Calculated properties

When the Au-F pair (Au_Si–F_i) in diamond cubic silicon (charge +1, spin 1/2, about Cs symmetry, nucleus: F with 1 Si at 1.62 Å, part of the defect, 3.19 Å from the atom with the most spin) is calculated with r²SCAN on HSE06 geometries (remark: rough, as it's sensitive to the k-mesh; in a test radical the isotropic part was over 25% off the all-electron value), the ¹⁹F isotropic hfc constant is 0.41 MHz and the anisotropic ¹⁹F hyperfine constant b (A∥ = a + 2b) is 5.08 MHz. We ran r²SCAN on HSE06 geometries on the N-F pair (N_O–F_i) in monoclinic hafnium oxide (P2_1/c) (charge -1, spin 1/2, on the O site with 3 Hf at a mean 2.08 Å, about C1 symmetry, nucleus: F with 1 N at 2.15 Å, 3 Hf at 2.20 to 2.57 Å and 3 O at 2.34 to 2.46 Å, part of the defect, 2.15 Å from the atom with the most spin) (remark: this charge is never the stable one; in a test radical the isotropic part was over 25% off the all-electron value) and found that its ¹⁹F isotropic hfc constant is 577 MHz and its anisotropic ¹⁹F hyperfine constant b (A∥ = a + 2b) is 153 MHz.